Simulation summary

At the PET-MAD-S 1.6 (machine-learned potential) level, ordered Mg₀.₅Zn₀.₅O in C2/m (+1.5% biaxial strain in the (001) plane) shows a strain energy Es of 4.574 meV/atom and an average of the two in-plane principal stresses (tension taken as positive) of 5.033 GPa.
At the SevenNet-0 (machine-learned potential) level, RuIrNi4Al2C in P4/mmm (+1.2% uniaxial strain along [110]) shows a strain energy Es of 0.895 meV/atom and a tension-positive uniaxial stress of 2.006 GPa.